Calculated properties

- BN (space group #216), B PKA, PKA coordinated by 4 N, 184-atom supercell, 0 K, recoil direction [-1 0.15 0.55], 46° from the direction to a bonded neighbor, impact parameter 0.7 Å with the N atom 2.9 Å ahead, single trajectory, PKA energy 97.2 eV: r2SCAN molecular dynamics potential energy increase ΔU with respect to the ideal lattice after 2.17 fs 9.15 eV, potential energy increase ΔU with respect to the ideal lattice after 3.01 fs 12.73 eV, potential energy increase ΔU with respect to the ideal lattice after 4.45 fs 21.77 eV, potential energy increase ΔU with respect to the ideal lattice after 7.01 fs 50.52 eV, potential energy increase ΔU with respect to the ideal lattice after 10.07 fs 29.90 eV, potential energy increase ΔU with respect to the ideal lattice after 15.35 fs 47.93 eV
- GaN (space group P63mc), recoiling Ga atom, wurtzite structure, bonded to 4 N, 192-atom cell at 0 K, kicked along [-0.52 1 -0.48 0.13], 41° from pointing at a bonded neighbour, on a line that passes 0.5 Å from the Ga atom 3.2 Å ahead, one trajectory after a recoil of 46.9 eV: r2SCAN molecular dynamics potential energy increase ΔU with respect to the ideal lattice after 652.46 fs 22.32 eV
- WS2, S PKA, 2H polytype, 3-fold W-coordinated, 150-atom supercell at 0 K, r2SCAN+rVV10 lattice constants, recoil along [-0.18 -0.82 1 0.12], 50° from the nearest bond direction, impact parameter 0.8 Å to the W atom 3.9 Å ahead, single trajectory at a 11.9 eV recoil: r2SCAN molecular dynamics potential energy increase ΔU with respect to the ideal lattice after 42.22 fs 8.87 eV, potential energy increase ΔU with respect to the ideal lattice after 60.51 fs 10.15 eV, potential energy increase ΔU with respect to the ideal lattice after 92.26 fs 9.45 eV, potential energy increase ΔU with respect to the ideal lattice after 133.67 fs 9.43 eV, potential energy increase ΔU with respect to the ideal lattice after 199.03 fs 10.03 eV, potential energy increase ΔU with respect to the ideal lattice after 294.58 fs 9.33 eV
- HfO2, O PKA, 192-atom monoclinic baddeleyite cell at 0 K, a < b < c setting, β = 99°, one event with 27.1 eV transferred to an atom bound to 3 Hf, knocked approximately 3° away from [100] and 34° away from a bonded neighbour, with the O atom 2.8 Å ahead lying 1.1 Å off the initial line of flight: r2SCAN meta-GGA (remark: not checked against measurements) trajectory maximum of E_pot − E_pot(perfect crystal) 18.79 eV
- AlSb (space group #216), Al PKA, PKA coordinated by 4 Sb, 144-atom supercell, 0 K, recoil direction [-1 -0.72 0.65], 11° from the direction to a bonded neighbor, impact parameter 0.5 Å with the Sb atom 2.6 Å ahead, single trajectory, PKA energy 18.8 eV: RPBE on r2SCAN geometries (remark: not checked against measurements) trajectory maximum of E_pot − E_pot(perfect crystal) 14.67 eV
- Si2N2O, recoiling N atom, sinoite structure, axes c < b < a, bonded to 3 Si, 200-atom cell at 0 K, kicked along [-0.82 0.89 1], 38° from pointing at a bonded neighbour, on a line that passes 1.0 Å from the O atom 2.5 Å ahead, one trajectory after a recoil of 20.6 eV: r2SCAN molecular dynamics potential energy increase ΔU with respect to the ideal lattice after 2.67 fs 3.53 eV, potential energy increase ΔU with respect to the ideal lattice after 4.02 fs 7.00 eV, potential energy increase ΔU with respect to the ideal lattice after 5.46 fs 8.83 eV, potential energy increase ΔU with respect to the ideal lattice after 7.96 fs 7.81 eV, potential energy increase ΔU with respect to the ideal lattice after 11.8 fs 9.96 eV, potential energy increase ΔU with respect to the ideal lattice after 17.15 fs 13.19 eV
- InP (space group #216), P PKA, individual trajectory, 144-atom cell, T = 0 K, struck atom bound to 4 In atoms and given 10.9 eV of kinetic energy, directed about 3° from [100] and 52° from the direction of a bonding partner, In atom 4.5 Å forward along the recoil axis at a lateral offset of 1.9 Å: r2SCAN molecular dynamics potential energy increase ΔU with respect to the ideal lattice after 437.37 fs 7.88 eV, potential energy increase ΔU with respect to the ideal lattice after 651.29 fs 7.90 eV